Compound & System & Method & Remark & Result \\
\hline
the reaction SiHCl3* → SiHCl2* + Cl* on Si-terminated NbSi2(10-12) precovered with 11.7 F per nm² & 1.53 nm² cell & harmonic transition-state theory on RPBE//rev-vdW-DF2 & the layer has a lower arrangement that the search missed; the barrier may be too high, as the path starts above the reactants' lowest state; the surface itself rearranges; counts from the reactant's rearranged layer; the top may be too high, as its layer is in a higher form than the reactant's; may include a further rebuilding of the surface & log10 of the reactive sticking probability at 300 °C, assuming no blocking by the layer -24.1 \\
reaction Ti(CH3)2Cp2* → Ti(CH3)2(Cp)* + (Cp)* on Si-terminated C54-TiSi2(111) precovered with 13.2 H per nm² & slab area 1.82 × 10⁻¹⁴ cm² per cell & harmonic transition-state theory on r2SCAN+rVV10//rev-vdW-DF2 & the same calculation in rev-vdW-DF2 missed its lab check on clean surfaces' barriers; the layer has a lower arrangement that the search missed; the surface itself rearranges; counts from the reactant's rearranged layer; the top may be too high, as its layer is in a higher form than the reactant's; the search may have missed a lower arrangement of the layer; may include a further rebuilding of the surface; a lower path may have been missed; may be too fast, as any rise to the separated fragments isn't counted & log10 of the reactive sticking probability at 300 °C, assuming no blocking by the layer -15.7 \\
reaction Mo(N(CH3)2)4* → Mo(N(CH3)2)3* + N(CH3)2* on Si-terminated tetragonal MoSi2(112) precovered with 4.8 I per nm² & slab area 1.65 × 10⁻¹⁴ cm² per cell & harmonic transition-state theory on optB88-vdW//rev-vdW-DF2 & the same calculation in rev-vdW-DF2 missed its lab check on clean surfaces' barriers; the surface itself rearranges; the layer rearranges into a higher form than its reference, and a lower one may exist; any barrier to entering the layer is left out; only an estimate, as no saddle converged; may be too fast, as any rise to the separated fragments isn't counted & log10 of the reactive sticking probability at 300 °C, assuming no blocking by the layer -4.9 \\
reaction Rh(C2H4)2(Cp)* → Rh(cyclo[CCHCHCHCH])(C2H4)2* + H* on Rh(211) precovered with 7.9 O per nm² & slab area 1.78 × 10⁻¹⁴ cm² per cell & harmonic transition-state theory on optB88-vdW//rev-vdW-DF2 & the same calculation in rev-vdW-DF2 missed its lab check on clean surfaces' barriers; the barrier may be too high, as the path starts above the reactants' lowest state; may be too fast, as any rise to the separated fragments isn't counted & log10 of the reactive sticking probability at 300 °C, assuming no blocking by the layer -6.4 \\
reaction Ir(cod)(Cp)* → Ir(cyclo[CCHCHCHCH])(cod)* + H* on Ir(211) precovered with 7.7 NH per nm² & 1.82 nm² cell, cod: 1,5-cyclooctadiene & harmonic transition-state theory on rev-vdW-DF2 & this method missed its lab check on clean surfaces' barriers; any barrier to entering the layer is left out; may be too fast, as any rise to the separated fragments isn't counted & log10 of the reactive sticking probability at 300 °C, assuming no blocking by the layer -3.8 \\
RuCl₂(CO)₃(a) → RuCl(CO)₃(a) + Cl(a) on the Ru(0001) surface with a preadsorbed chlorine density of 3.9 atoms/nm² & slab area 1.02 × 10⁻¹⁴ cm² per cell & harmonic transition-state theory on rev-vdW-DF2 & this method missed its lab check on clean surfaces' barriers; any barrier to entering the layer is left out; may be too fast, as any rise to the separated fragments isn't counted & log10 of the reactive sticking probability at 300 °C, assuming no blocking by the layer 0.0 \\
MoF₆(a) → MoF₅(a) + F(a) on the Mo(321) surface with a preadsorbed oxygen density of 10.8 atoms/nm² & slab area 1.11 × 10⁻¹⁴ cm² per cell & harmonic transition-state theory on r2SCAN+rVV10//rev-vdW-DF2 & the same calculation in rev-vdW-DF2 missed its lab check on clean surfaces' barriers; the layer rearranges into a higher form than its reference, and a lower one may exist; may be too fast, as any rise to the separated fragments isn't counted; further bonds break past the saddle & log10 of the reactive sticking probability at 300 °C, assuming no blocking by the layer 0.0 \\
SiHCl₃* → SiCl₃* + H* over Si-terminated NiSi₂(111) in the presence of 5.2 CH₂CHCH₂ per nm² & slab area 1.15 × 10⁻¹⁴ cm² per cell & harmonic transition-state theory on optB88-vdW//rev-vdW-DF2 & the same calculation in rev-vdW-DF2 missed its lab check on clean surfaces' barriers; the layer has a lower arrangement that the search missed; the surface itself rearranges; the search may have missed a lower arrangement of the layer; no saddle was found on the path; may be too fast, as any rise to the separated fragments isn't counted & log10 of the reactive sticking probability at 300 °C, assuming no blocking by the layer -5.9 \\
reaction Ni(acac)2* → Ni(acac)* + acac* on Al/Ni-terminated NiAl(110) precovered with 4.9 C2H5 per nm² & 1.64 nm² cell, acac: acetylacetonate & harmonic transition-state theory on RPBE//rev-vdW-DF2 & the layer rearranges into a higher form than its reference, and a lower one may exist; getting through the layer probably has a higher barrier; DFT didn't follow the whole path; may be too fast, as any rise to the separated fragments isn't counted & log10 of the reactive sticking probability at 300 °C, assuming no blocking by the layer -31.9 \\
the reaction ScI3* → ScI2* + I* on Al/Sc-terminated Al3Sc(111) precovered with 10.3 Sc per nm² & 1.16 nm² cell & harmonic transition-state theory on r2SCAN+rVV10//rev-vdW-DF2 & the same calculation in rev-vdW-DF2 missed its lab check on clean surfaces' barriers; the saddle has no imaginary mode on a rigid slab; may be too fast, as any rise to the separated fragments isn't counted & reactive sticking coefficient at 300 °C (log10) 0.0 \\
SiH₃N(CH₃)₂* ⟶ N(CH₃)₂* + SiH₃* on Co/Si-terminated CoSi(100) with a PF₃ areal density of 4.3 per nm² & slab area 1.17 × 10⁻¹⁴ cm² per cell & harmonic transition-state theory on r2SCAN+rVV10//rev-vdW-DF2 & the same calculation in rev-vdW-DF2 missed its lab check on clean surfaces' barriers; only an estimate, as no saddle converged; the slab's lower magnetic state isn't used; may be too fast, as any rise to the separated fragments isn't counted & log10 of the reactive sticking probability at 300 °C, assuming no blocking by the layer -11.7 \\
decomposition of SiH₂Cl₂* to SiH₂Cl* + Cl* on Ru/Si-terminated RuSi(110) in the CsCl structure type, preloaded with 12.3 O/nm² & slab area 0.97 × 10⁻¹⁴ cm² per cell & harmonic transition-state theory on optB88-vdW//rev-vdW-DF2 & the same calculation in rev-vdW-DF2 missed its lab check on clean surfaces' barriers; the layer has a lower arrangement that the search missed; the surface itself rearranges; the layer rearranges into a higher form than its reference, and a lower one may exist; the search may have missed a lower arrangement of the layer; may include a further rebuilding of the surface; only an estimate, as no saddle converged & log10 of the reactive sticking probability at 300 °C, assuming no blocking by the layer -18.4 \\
Al(C₂H₅)₃* dissociation to Al(C₂H₅)₂* and C₂H₅* on the Al-terminated RuAl(100) surface at a precoverage of 11.2 F nm⁻² & slab area 1.07 × 10⁻¹⁴ cm² per cell & harmonic transition-state theory on rev-vdW-DF2 & this method missed its lab check on clean surfaces' barriers; the layer rearranges into a higher form than its reference, and a lower one may exist; any barrier to entering the layer is left out; may be too fast, as any rise to the separated fragments isn't counted & log10 of the reactive sticking probability at 300 °C, assuming no blocking by the layer 0.0 \\
dissociation of adsorbed SiH₂Cl₂ into adsorbed SiHCl₂ and H on O-covered, Si-terminated tetragonal WSi₂(112) (12.9 O nm⁻²) & slab area 1.24 × 10⁻¹⁴ cm² per cell & harmonic transition-state theory on rev-vdW-DF2 & this method missed its lab check on clean surfaces' barriers; the barrier may be too high, as the path starts above the reactants' lowest state; the surface itself rearranges; the layer rearranges into a higher form than its reference, and a lower one may exist; may include a further rebuilding of the surface & log10 of the reactive sticking probability at 300 °C, assuming no blocking by the layer -17.2 \\
reaction NiCp(NO)* → Ni(NO)* + (Cp)* on Ni/Si-terminated NiSi(111) precovered with 4.3 I per nm² & slab area 1.16 × 10⁻¹⁴ cm² per cell & harmonic transition-state theory on r2SCAN+rVV10//rev-vdW-DF2 & the same calculation in rev-vdW-DF2 missed its lab check on clean surfaces' barriers; the saddle has no imaginary mode on a rigid slab; the layer rearranges into a higher form than its reference, and a lower one may exist; DFT didn't follow the whole path; the saddle is mainly another motion than the bond's breaking; may be too fast, as any rise to the separated fragments isn't counted; further bonds break past the saddle & log10 of the reactive sticking probability at 300 °C, assuming no blocking by the layer 0.0 \\
reaction Ni(CH2CHCH2)(Cp)* → Ni(cyclo[CCHCHCHCH])(CH2CHCH2)* + H* on Ni-terminated δ-Ni2Si(100) (axes b < a < c) precovered with 1.9 CH2CHCH2 per nm² & slab area 1.05 × 10⁻¹⁴ cm² per cell & harmonic transition-state theory on optB88-vdW//rev-vdW-DF2 & the same calculation in rev-vdW-DF2 missed its lab check on clean surfaces' barriers; the barrier may be too high, as the path starts above the reactants' lowest state; may be too fast, as any rise to the separated fragments isn't counted & log10 of the reactive sticking probability at 300 °C, assuming no blocking by the layer 0.0 \\
reaction SiH₂Cl₂* → SiHCl₂* + H* on Si-terminated PtSi(011) (axes b < a < c) precovered with 5.1 F per nm² & slab area 1.58 × 10⁻¹⁴ cm² per cell & harmonic transition-state theory on rev-vdW-DF2 & this method missed its lab check on clean surfaces' barriers; any barrier to entering the layer is left out & log10 of the reactive sticking probability at 300 °C, assuming no blocking by the layer -5.6 \\
reaction SiH2I2* → SiHI2* + H* on Si-terminated MnP-type RhSi(011) (axes b < a < c) precovered with 4.4 CH2CHCH2 per nm² & slab area 1.58 × 10⁻¹⁴ cm² per cell & harmonic transition-state theory on RPBE//rev-vdW-DF2 & the barrier may be too low, as DFT didn't follow the whole path & log10 of the reactive sticking probability at 300 °C, assuming no blocking by the layer -25.4 \\
the reaction SiHCl3* → SiHCl2* + Cl* on Si-terminated CoSi2(111) precovered with 3.4 acac per nm² & 1.49 nm² cell, acac: acetylacetonate & harmonic transition-state theory on optB88-vdW//rev-vdW-DF2 & the same calculation in rev-vdW-DF2 missed its lab check on clean surfaces' barriers; the layer has a lower arrangement that the search missed; the barrier may be too high, as the path starts above the reactants' lowest state; counts from the reactant's rearranged layer; the top may be too high, as its layer is in a higher form than the reactant's; the barrier may be too low, as DFT didn't follow the whole path & log10 of the reactive sticking probability at 300 °C, assuming no blocking by the layer -14.8 \\